{"compound": "tungsten molybdenum carbide W3MoC4", "space_group": "Imm2", "system": "-1.5% uniaxial strain along [100]", "method": "MACE-MPA-0 (machine-learned potential)", "total energy per atom referenced to zero strain [meV/atom]": 4.525, "uniaxial stress σ (positive in tension) [GPa]": -9.530}
{"compound": "In4NP2Sb", "space_group": "P-4m2", "system": "+4.5% shear strain between [001] and [100]", "method": "r²SCAN", "average nearest-neighbour interatomic distance [Å]": 2.471, "shortest center-to-vertex distance in the In coordination polyhedron [Å]": 2.292, "longest In–neighbour distance in the first coordination sphere [Å]": 2.784}
{"compound": "titanium iridium silicide Ti3IrSi4", "space_group": "Pm", "method": "GGA-PBEsol", "formation energy per atom [eV atom⁻¹]": -0.71}
{"compound": "tantalum niobium phosphide TaNbP2", "space_group": "Pmm2", "method": "GGA-PBEsol", "volume per atom [A^3/atom]": 15.5}